According to WC, Ag₂ZnGeSe₃Te (space group Ama2, #40) has a DOS near E_F (about ±0.4 eV) of 0.382 states/eV per atom.